near-interface As vacancy at Al2O3 on cation-terminated In0.5Ga0.5As(001), depth 4.9 Å in In0.5Ga0.5As from interface 1, upper cation-terminated In0.5Ga0.5As(001)/Al2O3 interface by TASK (remark: one site in one model; one charge is only metastable; includes a wider rearrangement of the stack; the same calculation in HSE06 missed its lab check) -> transition level above valence band of In0.5Ga0.5As (+3/+1) -0.61 eV, transition level above valence band of In0.5Ga0.5As (+2/+1) -0.85 eV, transition level above valence band of In0.5Ga0.5As (-1/-2) 1.02 eV